Relaxed structures from a DFT study of the aqueous cleavage of the B-O bond of B(OH)F-OSi(OH)3 (a cluster model of borosilicate glass) by water (helped by H3PO4); 3 further explicit waters

They can include metastable forms and fragments. Learned potentials proposed many of the starting structures.

An intermediate (1 B, 1 F, 15 H, 13 O, 1 P and 1 Si atoms, singlet), relaxed in B3LYP-D4 in a continuum of water:
32
pbc="F F F"
O 0.167 1.425 2.781
Si 0.22 -0.165 2.453
O -0.234 -1.028 3.749
O 1.662 -0.683 1.918
O -0.95 -0.433 1.276
B -1.366 -1.789 0.585
O -2.287 -1.489 -0.467
F -1.933 -2.561 1.622
O -1.681 1.616 0.108
O 0.841 0.801 -2.623
P 1.843 -0.014 -1.742
O 3.198 0.004 -2.557
O 2.101 0.585 -0.4
O 1.38 -1.499 -1.707
O -0.204 -2.435 0.022
O -1.656 0.329 -2.311
O 0.76 2.771 0.496
H 0.435 2.051 2.063
H 0.408 -1.232 4.446
H 1.951 -0.287 1.054
H -3.126 -1.144 -0.128
H -1.305 0.465 0.749
H -1.79 1.365 -0.837
H -0.154 0.584 -2.517
H 3.147 -0.314 -3.476
H 1.359 2.11 0.07
H 0.332 -2.903 0.679
H 0.715 -1.817 -0.979
H -1.881 -0.455 -1.737
H -2.224 0.287 -3.096
H -0.89 2.208 0.134
H 1.161 3.644 0.371
